Calculated properties

According to PBEsol on r2SCAN+rVV10 geometries, a free-standing (001) film of 6 cation layers cut from polar orthorhombic (Pca21) Hf0.5Zr0.5O2 (polar axis c, Hf and Zr in alternate planes, 1×2 cell, with 2 × (OH⁻ added on the positive face and H⁺ added on the negative face), doped with 2 In for Hf and 1 O vacancy per 53 Å² cell, dopants in the outermost cation layer at the polarization's negative face) (remark: the same calculation in r2SCAN+rVV10 missed its lab check; includes a lasting rearrangement of the host; includes a rearrangement of a face with the dopants in the middle) has a segregation energy per In atom from the film center, negative if favored of -0.431 eV per In.
At the rev-vdW-DF2 level, the band of the scissor of CH2 bonded to C and O (2 modes per cell) at the reacting site after the step O-HfCl3* + glycol → O-HfCl2(OCH2CH2OH)* + HCl (earlier: HfCl4 binds at O-H and loses Cl as HCl) on α-cristobalite SiO2(101) with 4.9 single silanols per nm² (1.6 nm² cell) (remark: not checked against measurements; the product may have lower forms) shows an IR intensity per cell with the field normal to the surface of 6.5 km/mol.